When β-Si3N4(10-10) after N → 3 Br substitution at 2.3 sites/nm² on the clean surface (1.32 nm^2 surface supercell) is calculated with HSE06//r²SCAN+rVV10 (remark: a rebuilt layer, which a real surface needn't reach), the vacuum potential energy step change from the unmodified surface, relative to the deep-slab potential is -0.03 eV.
When the elementary step cyclo[CH2CH2CH2CH2CH2CH2]* → cyclo[CH2CH2CH2CH2CH2CH]* + H* on the Ir(100) surface is calculated with rev-vdW-DF2 (remark: not checked against measurements), the ΔE of reaction with adsorbates at infinite separation is -0.34 eV.
When a C atom (in C8H22HfN3; bonded to 2 H, N and C; one of 4 alike) of the adsorbed product of the step O-Hf(NEt2)3* + NH3 → O-Hf(NH2)(NEt2)2* + HNEt2 (earlier: Hf(NEt2)4 binds at O-H and loses NEt2 as HNEt2) on α-cristobalite SiO2(101) surface with 4.9 single silanol groups per nm² (coverage 0.61 × 10¹⁴ cm⁻²) is calculated with PBEsol ΔSCF on r²SCAN+rVV10 geometries (remark: not checked against measurements; the product may have lower forms), the core-level C 1s binding-energy shift (relative to C bonded to 2 H, N and C in gaseous Hf(NEt2)4, a mean over 8 such atoms) is 0.08 eV.
We ran r2SCAN meta-GGA on Si at the Σ9 (114)[1-10] symmetric tilt grain boundary in fcc Rh (occupying Rh lattice sites, 3.26 solutes per nm²) and found that its minimum Si–Rh separation is 2.37 Å, its minimum Si-Si internuclear distance is 2.69 Å, its Bader charge of the Si solute is 1.15 e and its additional expansion perpendicular to the boundary plane vs. the clean boundary is -0.04 Å.